First-principles data

Compound, Space group, Theory, Remark, PtGe₂–PtSi₂ mixing energy (Pnnm endmembers as reference) [meV/atom]
ordered PtSi₁.₅Ge₀.₅, "Pm, #6", DFT (LDA), doubtful: it includes the strain energy of another functional's geometry, -0.496